the gas-phase dissociative ionization e⁻ + PbI3 → PbI2⁺ (rearranged) + I + 2 e⁻ | ωB97M-V//ωB97X-D3(BJ) (remark: not checked against measurements) | E_th (thermochemical, 0 K): 9.13 eV
aqueous-phase scission of the silicon–oxygen bond in Si(OSiH₃)₂(OH)-OSiH₃ (a molecular model for SiO₂) by HF, 3 added explicit waters, c(etchant) = 1 mol/L, along the associative path | B3LYP-D4/C-PCM (remark: this method missed its lab check) | free energy difference at 25 °C between the two points that fix the ωB97M-V barrier (upper minus lower): 69.2 kJ/mol
Dy₂O₃ [Ia-3], Ga_Dy center, Wyckoff 8a site, 6-fold coordinated by O, mean neighbour distance 2.28 Å | HSE06 hybrid DFT (remark: the host's gap may be too narrow; 4f levels left out) | (0/2-) level relative to the valence band maximum: 4.85 eV | (0/2-) level's depth below the conduction band minimum: 0.63 eV
amorphous mixed oxide of indium, gallium and zinc in the atomic proportions 1:3:6, Zn atom (bonded to 4 O at 1.92 to 2.04 Å), defect-free, melt-quenched sample 1 | LAK on r2SCAN geometries (remark: such values missed their lab check; a learned potential made the glass) | nuclear quadrupole coupling constant C_Q of ⁶⁷Zn: 22.1 MHz
Cu [Fm-3m], V_Cu-Ti_Cu complex, lowest-energy structure on the migration pathway | DFT (PBEsol) (remark: a rival form or path lies close; this method missed its lab check) | lowest principal elastic dipole moment (positive sign: defect expands the lattice): -1.8 eV | intermediate eigenvalue of the elastic dipole tensor (positive for lattice expansion): 0.6 eV | highest principal component of the elastic dipole tensor, P_max (positive for expansion of the host): 1.8 eV
pristine Ru(0001), reaction HfCl4 → HfCl3* + Cl* at a full inhibitor layer of 2,2,6,6-tetramethyl-3,5-heptanedione (enol) (bound by Hthd → C11H19O2* + ½ H2; 1.9 per nm²), 1.57 nm² supercell | optB88-vdW//r2SCAN+rVV10 (remark: not checked against measurements; a higher saddle may lie on the way; other bonds change too; the inhibitors move aside, over an unknown barrier) | E_TS − E(separated reactants): -2.37 eV | change in transition-state energy on inhibition, inhibited minus uninhibited, most favourable site on each surface: -0.13 eV
zinc-blende AlP, vacancy on the Al sublattice, q = -3, no scattering by free electrons or holes | HSE06 (partly with r2SCAN force constants) + T-matrix and Boltzmann transport (remark: the same calculation in r2SCAN missed its lab check on dopants that give free carriers; the defect's scattering is probably a little low; the change in the bonds probably reaches beyond the atoms calculated; a lower structure may have been missed; this charge state may not be the stable one) | lattice contribution to the thermal conductivity at 300 K with 1 × 10¹⁷ defects per cm³: 105 W/(m K) | phonon thermal conductivity at 300 K and a defect density of 1 × 10¹⁸ cm⁻³: 102 W/(m K) | lattice thermal conductivity at 300 K for a defect concentration of 1 × 10¹⁹ cm⁻³: 84.7 W/(m K) | κ_latt(300 K) at a defect concentration of 1×10²⁰ cm⁻³: 42.7 W/(m K) | lattice thermal conductivity at 300 K for a defect concentration of 1 × 10²¹ cm⁻³: 14.6 W/(m K)
pristine W(110) surface, etch step HCl(g) → Cl (on 3 W) + H (on 3 W) (HCl breaking its H-Cl bond), 1.13 nm² surface cell | r2SCAN+rVV10 (remark: not checked against measurements) | product energy with respect to the separated reactants: -3.03 eV
an isolated pair of neutral H and S atoms, lowest electronic state found, the interaction energy over the bare nuclei's repulsion | scalar-relativistic r2SCAN (remark: not checked against measurements) | Coulomb screening factor for atoms 0.6 Å apart: 0.0872 | Coulomb screening factor for atoms 0.7 Å apart: 0.0531 | Coulomb screening factor for atoms 0.8 Å apart: 0.0276 | Coulomb screening factor for atoms 0.9 Å apart: 0.00922 | Coulomb screening factor for atoms 1 Å apart: -0.00372 | Coulomb screening factor for atoms 1.1 Å apart: -0.0125
polar orthorhombic HfO₂ (space group 29) with a cation-site Ce fraction of 12.5%, zero external stress, single Hf₂₈Ce₄O₆₄ SQS cell, lowest-lying free (unconstrained) switching path found, 32-f.u. cell | r2SCAN+rVV10 | volume per cation at the transition state: 34.06 Å^3 | theoretical energy band gap (at the transition state): 2.5 eV
amorphous mixed oxide of indium, gallium and zinc in the atomic proportions 4:2:3, Zn atom (bonded to 4 O; to 5 O without the defect; 3.30 Å from the defect) at an O vacancy (charge +2; the missing O was bonded to 3 In and 1 Ga; nearest metals In at 2.0 Å, In at 2.4 Å, In at 2.7 Å, Ga at 2.9 Å and In at 3.2 Å) | r2SCAN meta-GGA (remark: such values missed their lab check; a learned potential made the glass) | nuclear quadrupole coupling constant C_Q of ⁶⁷Zn: 21.1 MHz | η (EFG): 0.21
OH/H-terminated Ge(100)-(2×1) (one of each per dimer, all OH on the same side of the dimer row), band of the antisymmetric C-H stretch of CH3 bonded to N (the 2nd highest in wavenumber of 3 such; one mode per cell) at the reacting site after the step O-H* + Hf(NEtMe)4 → O-Hf(NEtMe)3* + HNEtMe, cell area 1.3 nm² | DFT (PBEsol) (remark: not checked against measurements; the product may have lower forms) | IR band intensity per simulation cell (electric field along the surface normal): 22 km/mol
the gas-phase dissociation MgEt2 → MgEt + C2H5 | r2SCAN-D4//ωB97X-D3(BJ) (remark: not checked against measurements) | dissociation energy at 0 K: 2.02 eV
w-Ga₀.₇₅Sc₀.₂₅N:Gd with Gd at 2.08% of cation sites, fully relaxed, single Ga₃₅Sc₁₂GdN₄₈ SQS | HSE06 hybrid DFT (remark: not checked against measurements) | thickness-extensional coupling factor squared, k_t²: 7.3 %
Mo adatom on free-standing 1H-phase MoS₂ monolayer under 6% biaxial tension with a top-face and a bottom-face S vacancy placed as close as possible, adsorption site, 79-atom periodic sheet | r2SCAN+rVV10 (remark: the spin state depends on the k-mesh) | energy of the highest occupied state referenced to the atom-side vacuum level: -5.51 eV | lowest unoccupied eigenvalue aligned to the electrostatic vacuum potential on the atom's side: -5.28 eV
the reaction CoCl* + H* → Co* + HCl* on Co/Si-terminated CoSi(100) | rev-vdW-DF2 (remark: the saddle is mainly another motion than the bond's breaking) | d(Co–Cl) at the transition state for the bond being cleaved: 4.21 Å | Cl-H separation at the saddle point for the nascent bond: 1.34 Å | magnitude of the TS imaginary frequency with the slab atoms held fixed: 324 cm-1 | transition-state net Bader charge of the adsorbate: -0.29 e | zero-point vibrational energy correction to the forward reaction barrier: -0.04 eV